At the DD-PBE0 on HSE06 geometries level, Au on Si's site next to C on Si's site in diamond cubic Si (space group Fd-3m) (charge 0, spin 1/2, about Cs symmetry, nucleus: Si with 4 Si at 2.35 to 2.37 Å, 3.88 Å from the atom with the most spin, mean of 2 alike) (remark: the isotropic part lacks core polarization) shows an isotropic part of the ²⁹Si hyperfine tensor of -23.1 MHz and a b(²⁹Si) (A∥ = a + 2b) of -4.67 MHz.